First-principles data

Task: estimate the r2SCAN meta-GGA result for N1 V1 (P6_3/mmc) (-1% biaxial strain parallel to (0001)).
Answer: density of states N(E) averaged over approximately EF ± 0.2 eV 0.442 states/eV per atom, mean Fermi velocity ⟨vF⟩ 2.758 10⁵ m/s, strain energy 3.568 meV atom⁻¹ and half-trace of the in-plane stress tensor (compression negative) -6.872 GPa